Calculated properties

Task: estimate the r2SCAN+rVV10 shifted to the HSE06 gap result for InTlCs₂Cl₄ [P2/m].
Answer: absorption threshold for vertical transitions at α = 1 μm⁻¹ 4.05 eV, theoretical absorption onset energy minus bandgap 0.47 eV, absorption threshold for vertical transitions at α = 10 μm⁻¹ 4.49 eV, direct absorption coefficient at 589 nm 0.00 per μm and η_max of an ideal 0.5 μm thick solar cell (direct transitions only) 0.1 %

Task: estimate the r2SCAN shifted to the HSE06 gap result for SrZnOTe [Cmc21].
Answer: absorption threshold for vertical transitions at α = 1 μm⁻¹ 2.93 eV, theoretical absorption onset energy minus bandgap 0.10 eV, absorption threshold for vertical transitions at α = 10 μm⁻¹ 3.84 eV, direct absorption coefficient at 589 nm 0.00 per μm and η_max of an ideal 0.5 μm thick solar cell (direct transitions only) 5.2 %

Q: What does r2SCAN+rVV10 shifted to the HSE06 gap give for C₁₈H₁₈Bi₂Br₆S₄ [P-1]?
A: The absorption threshold for vertical transitions at α = 1 μm⁻¹ is 3.05 eV, the theoretical absorption onset energy minus bandgap is 0.04 eV, the absorption threshold for vertical transitions at α = 10 μm⁻¹ is 3.05 eV, the direct absorption coefficient at 589 nm is 0.00 per μm and the η_max of an ideal 0.5 μm thick solar cell (direct transitions only) is 4.0 %.

Task: estimate the r2SCAN shifted to the HSE06 gap result for Gd₂LiRbS₄ [Cmcm].
Answer: absorption threshold for vertical transitions at α = 1 μm⁻¹ 3.22 eV, theoretical absorption onset energy minus bandgap 0.40 eV, absorption threshold for vertical transitions at α = 10 μm⁻¹ 3.71 eV, direct absorption coefficient at 589 nm 0.00 per μm and η_max of an ideal 0.5 μm thick solar cell (direct transitions only) 2.7 %

Q: What does r2SCAN shifted to the HSE06 gap give for Pr2H2SeS [P-3m1] (remark: 4f levels left out)?
A: The absorption threshold for vertical transitions at α = 1 μm⁻¹ is 2.78 eV, the theoretical absorption onset energy minus bandgap is 0.00 eV, the absorption threshold for vertical transitions at α = 10 μm⁻¹ is 3.61 eV, the direct absorption coefficient at 589 nm is 0.00 per μm and the η_max of an ideal 0.5 μm thick solar cell (direct transitions only) is 7.3 %.

Task: estimate the r2SCAN+rVV10 shifted to the HSE06 gap result for ZnGdCsS₃ [Cmcm].
Answer: absorption threshold for vertical transitions at α = 1 μm⁻¹ 3.73 eV, theoretical absorption onset energy minus bandgap 0.12 eV, absorption threshold for vertical transitions at α = 10 μm⁻¹ 4.01 eV, direct absorption coefficient at 589 nm 0.00 per μm and η_max of an ideal 0.5 μm thick solar cell (direct transitions only) 0.4 %

Task: estimate the r2SCAN+rVV10 shifted to the HSE06 gap result for SmCaKBr₆ [P-31c] (remark: 4f levels left out).
Answer: absorption threshold for vertical transitions at α = 1 μm⁻¹ 5.61 eV, theoretical absorption onset energy minus bandgap 0.08 eV, absorption threshold for vertical transitions at α = 10 μm⁻¹ 5.71 eV, direct absorption coefficient at 589 nm 0.00 per μm and η_max of an ideal 0.5 μm thick solar cell (direct transitions only) 0.0 %

Task: estimate the r2SCAN+rVV10 shifted to the HSE06 gap result for C₁₅H₁₁NOS₂ [P-1].
Answer: absorption threshold for vertical transitions at α = 1 μm⁻¹ 3.06 eV, theoretical absorption onset energy minus bandgap 0.01 eV, absorption threshold for vertical transitions at α = 10 μm⁻¹ 3.28 eV, direct absorption coefficient at 589 nm 0.00 per μm and η_max of an ideal 0.5 μm thick solar cell (direct transitions only) 3.9 %

Task: estimate the r2SCAN shifted to the HSE06 gap result for Na₂VO₆P [P2₁/c].
Answer: absorption threshold for vertical transitions at α = 1 μm⁻¹ 5.13 eV, theoretical absorption onset energy minus bandgap 0.09 eV, absorption threshold for vertical transitions at α = 10 μm⁻¹ 5.42 eV, direct absorption coefficient at 589 nm 0.00 per μm and η_max of an ideal 0.5 μm thick solar cell (direct transitions only) 0.0 %

Task: estimate the r2SCAN+rVV10 shifted to the HSE06 gap result for C₂₈H₂₀N₂O₄ [P-1].
Answer: absorption threshold for vertical transitions at α = 1 μm⁻¹ 3.24 eV, theoretical absorption onset energy minus bandgap 0.13 eV, absorption threshold for vertical transitions at α = 10 μm⁻¹ 3.24 eV, direct absorption coefficient at 589 nm 0.00 per μm and η_max of an ideal 0.5 μm thick solar cell (direct transitions only) 2.2 %

Q: What does r2SCAN+U+rVV10 shifted to the HSE06 gap give for Tl2SrFeBr6 [P-1]?
A: The absorption threshold for vertical transitions at α = 1 μm⁻¹ is 4.17 eV, the theoretical absorption onset energy minus bandgap is 0.40 eV, the absorption threshold for vertical transitions at α = 10 μm⁻¹ is 4.69 eV, the direct absorption coefficient at 589 nm is 0.00 per μm and the η_max of an ideal 0.5 μm thick solar cell (direct transitions only) is 0.1 %.

Q: What does r2SCAN+rVV10 shifted to the HSE06 gap give for C₁₄H₁₂CuN₂O₈S₂ [P-1]?
A: The absorption threshold for vertical transitions at α = 1 μm⁻¹ is 4.47 eV, the theoretical absorption onset energy minus bandgap is 0.67 eV, the absorption threshold for vertical transitions at α = 10 μm⁻¹ is 5.54 eV, the direct absorption coefficient at 589 nm is 0.00 per μm and the η_max of an ideal 0.5 μm thick solar cell (direct transitions only) is 0.0 %.

Q: What does r2SCAN+rVV10 shifted to the HSE06 gap give for SrGeF₄ [P4/nmm]?
A: The absorption threshold for vertical transitions at α = 1 μm⁻¹ is 5.32 eV, the theoretical absorption onset energy minus bandgap is 0.00 eV, the absorption threshold for vertical transitions at α = 10 μm⁻¹ is 5.34 eV, the direct absorption coefficient at 589 nm is 0.00 per μm and the η_max of an ideal 0.5 μm thick solar cell (direct transitions only) is 0.0 %.

Task: estimate the r2SCAN shifted to the HSE06 gap result for sanbornite (BaSi₂O₅).
Answer: absorption threshold for vertical transitions at α = 1 μm⁻¹ 6.96 eV, theoretical absorption onset energy minus bandgap 0.35 eV, absorption threshold for vertical transitions at α = 10 μm⁻¹ 8.15 eV, direct absorption coefficient at 589 nm 0.00 per μm and η_max of an ideal 0.5 μm thick solar cell (direct transitions only) 0.0 %

Q: What does r2SCAN+rVV10 shifted to the HSE06 gap give for C₁₆H₃₂N₂O₉ [C2]?
A: The absorption threshold for vertical transitions at α = 1 μm⁻¹ is 6.76 eV, the theoretical absorption onset energy minus bandgap is 0.13 eV, the absorption threshold for vertical transitions at α = 10 μm⁻¹ is 8.20 eV, the direct absorption coefficient at 589 nm is 0.00 per μm and the η_max of an ideal 0.5 μm thick solar cell (direct transitions only) is 0.0 %.

Q: What does r2SCAN shifted to the HSE06 gap give for CdMnPa2O8 [C2]?
A: The absorption threshold for vertical transitions at α = 1 μm⁻¹ is 3.14 eV, the theoretical absorption onset energy minus bandgap is 0.10 eV, the absorption threshold for vertical transitions at α = 10 μm⁻¹ is 3.71 eV, the direct absorption coefficient at 589 nm is 0.00 per μm and the η_max of an ideal 0.5 μm thick solar cell (direct transitions only) is 3.0 %.

Task: estimate the r2SCAN+U shifted to the HSE06 gap result for CoRb₃F₆ [P-1].
Answer: absorption threshold for vertical transitions at α = 1 μm⁻¹ 4.32 eV, theoretical absorption onset energy minus bandgap 0.09 eV, absorption threshold for vertical transitions at α = 10 μm⁻¹ 5.37 eV, direct absorption coefficient at 589 nm 0.00 per μm and η_max of an ideal 0.5 μm thick solar cell (direct transitions only) 0.0 %

Task: estimate the r2SCAN shifted to the HSE06 gap result for GdAl₃B₄O₁₂ [R32].
Answer: absorption threshold for vertical transitions at α = 1 μm⁻¹ 7.36 eV, theoretical absorption onset energy minus bandgap 0.15 eV, absorption threshold for vertical transitions at α = 10 μm⁻¹ 9.40 eV, direct absorption coefficient at 589 nm 0.00 per μm and η_max of an ideal 0.5 μm thick solar cell (direct transitions only) 0.0 %

Task: estimate the r2SCAN shifted to the HSE06 gap result for CuKCl₂F [I4/mcm].
Answer: absorption threshold for vertical transitions at α = 1 μm⁻¹ 3.46 eV, theoretical absorption onset energy minus bandgap 0.22 eV, absorption threshold for vertical transitions at α = 10 μm⁻¹ 3.63 eV, direct absorption coefficient at 589 nm 0.00 per μm and η_max of an ideal 0.5 μm thick solar cell (direct transitions only) 1.5 %

Q: What does r2SCAN+U shifted to the HSE06 gap give for Sn3MoF9 [Cc]?
A: The absorption threshold for vertical transitions at α = 1 μm⁻¹ is 3.33 eV, the theoretical absorption onset energy minus bandgap is 0.16 eV, the absorption threshold for vertical transitions at α = 10 μm⁻¹ is 3.95 eV, the direct absorption coefficient at 589 nm is 0.00 per μm and the η_max of an ideal 0.5 μm thick solar cell (direct transitions only) is 2.0 %.

Task: estimate the r2SCAN shifted to the HSE06 gap result for Hg₂NaCs₃H₈ [P-3m1].
Answer: absorption threshold for vertical transitions at α = 1 μm⁻¹ 4.19 eV, theoretical absorption onset energy minus bandgap 0.23 eV, absorption threshold for vertical transitions at α = 10 μm⁻¹ 4.60 eV, direct absorption coefficient at 589 nm 0.00 per μm and η_max of an ideal 0.5 μm thick solar cell (direct transitions only) 0.0 %

Q: What does r2SCAN shifted to the HSE06 gap give for SnInRbF₆ [P312]?
A: The absorption threshold for vertical transitions at α = 1 μm⁻¹ is 5.15 eV, the theoretical absorption onset energy minus bandgap is 0.35 eV, the absorption threshold for vertical transitions at α = 10 μm⁻¹ is 5.16 eV, the direct absorption coefficient at 589 nm is 0.00 per μm and the η_max of an ideal 0.5 μm thick solar cell (direct transitions only) is 0.0 %.

Task: estimate the r2SCAN shifted to the HSE06 gap result for V₂CuCaO₇ [P2/c].
Answer: absorption threshold for vertical transitions at α = 1 μm⁻¹ 3.69 eV, theoretical absorption onset energy minus bandgap 0.07 eV, absorption threshold for vertical transitions at α = 10 μm⁻¹ 4.74 eV, direct absorption coefficient at 589 nm 0.00 per μm and η_max of an ideal 0.5 μm thick solar cell (direct transitions only) 0.5 %

Q: What does r2SCAN shifted to the HSE06 gap give for MgCa₂F₆ [P4₂/mnm]?
A: The absorption threshold for vertical transitions at α = 1 μm⁻¹ is 9.26 eV, the theoretical absorption onset energy minus bandgap is 0.22 eV, the absorption threshold for vertical transitions at α = 10 μm⁻¹ is 9.91 eV, the direct absorption coefficient at 589 nm is 0.00 per μm and the η_max of an ideal 0.5 μm thick solar cell (direct transitions only) is 0.0 %.